Simulation summary

| Formula | Space group | System | Functional | Remark | Result | observed |
|---|---|---|---|---|---|---|
| CoNiSi2 | P21 | - | DFT (PBEsol) | - | shortest distance between two atoms 2.300 Å | - |
| WMoN2 | P3m1 | neutral B at an interstitial site (B_i), 32-atom supercell, referenced to the pure elements | DFT (PBE) | - | formation energy 4.29 eV | - |
| B1 NaBr | - | Te atom occupying a Br lattice site (TeBr), substitution level 1/16 | DFT (PBE) | - | substitution energy 3.29 eV | - |
| Co2ZrSi2 (100) surface | I4/mmm | slab thickness = 3.7 Å | DFT (PBE) | - | density of states within about 0.2 eV of the Fermi level 0.901 states/eV per atom | - |
| BaI2 | P31m | neutral missing Ba atom (VBa) (site 1 of 2), supercell size: 27 atoms | r2SCAN meta-GGA | - | calculated widest gap near the Fermi level 3.247 eV; calculated gap between filled and empty levels 0.000 eV | - |
| clausthalite (PbSe) | - | Sb atom occupying a Se lattice site (SbSe), substitution level 1/16 | DFT (PBE) | - | substitution energy 1.85 eV | - |
| Fe2SSe | P4mm | 2D sheet, N = 4 layers | rev-vdW-DF2 | doubtful | density of states within about 0.2 eV of the Fermi level 0.622 states/eV per atom | - |
| TaMoN2 | P-3m1 | - | AM05 | - | density of states within about 0.2 eV of the Fermi level 0.382 states/eV per atom; mean Fermi velocity 6.325 10⁵ m/s | - |
| Hf2TiNiSi8 | Pm | neutral missing Si atom (VSi) (next to 2 Ni and 2 Si), 24-atom supercell, referenced to the pure elements | DFT (PBEsol) | - | formation energy 1.02 eV | - |
| Te (0001) surface | P3_121 | slab thickness = 10.0 Å | HSEsol | - | calculated band gap 0.00 eV | bulk Te (P3121): band gap = 0.33 eV (0 K) |
| GeSi2C2Sn | P3m1 | - | r²SCAN+rVV10 | - | density of states within about 0.4 eV of the Fermi level 0.101 states/eV per atom | - |
| CoNiO4 | P2/m | 2D sheet, 1L | PBE+D3(BJ) | - | cleavage energy 0.33 J/m2 | - |
| trigonal Se | P3_221 | neutral Cu at an interstitial site (Cu_i), supercell size: 27 atoms | PBE+D4 | - | calculated gap between filled and empty levels 0.000 eV | - |
| AlB2-type YB2 | P6/mmm | - | DFT (PBE) | - | resistivity times mean free path, ρλ (along c) 14.45 10⁻¹⁶ Ω m² | - |
| WSeTe | P6_3mc | - | rev-vdW-DF2 | - | lattice constant a 3.418 Å; lattice constant c 13.57 Å; density 9.448 g/cm³; mean distance to the nearest neighbour 2.616 Å; mean spacing of the layers 6.784 Å | - |
| MgH4ZnO4 | - | neutral missing H atom (VH) (site 1 of 2) in a sheet, 20-atom supercell, referenced to the pure elements | MACE-MPA-0 (machine-learned potential) | - | formation energy 2.83 eV | - |